Simulation summary

GGA-PBE predicts that a PdNiAg2(110) slab (#47) (6.9-Å-thick slab) has a specific surface energy of 1.00 J m⁻². MS2 gives a neutral niobium monovacancy in NbGe2 (#153) (27-atom supercell) an average DOS within approximately ±0.4 eV of the Fermi level of 0.357 states/eV per atom. RPBE predicts that Sn substituting for Ti in La2TiBiO6 (R3) (1 in 4) (remark: doubtful: the moment doesn't fit the electron count, so bands are partly filled on this k-mesh) has a total spin moment ms of the cell of 2.986 μB and a maximum local spin moment of 0.520 μB. GGA-PBE gives a neutral aluminum monovacancy (next to 2 Ag, 2 Al, 3 Cu and 3 Ir) in Ir2AgCu2Al5 (#8) (30-atom cell, chemical potentials of the pure elements) a defect formation enthalpy ΔHf of 2.06 eV.